First-principles data

formula & case & functional & remark & activation energy [eV] & barrier for the back reaction of the adsorbed products [eV] & maximum uphill energy along the full pathway through desorption, from any state to any later one [eV] \\
\hline
α-cristobalite SiO₂(101) with single silanols (one OH per surface Si) at 4.9 per nm² & reaction O-Zr(C5H5)(NMe2)2* → O-ZrH(C5H5)(NMe2)* + MeN=CH2 (β-hydride elimination; following O-H* + ZrCp(NMe2)3 → O-Zr(C5H5)(NMe2)2* + HNMe2; the grafted Zr is bonded to one O of the surface), A = 1.63 nm² per surface cell & r²SCAN+rVV10 & not checked against measurements & 2.01 & 0.26 & 2.45 \\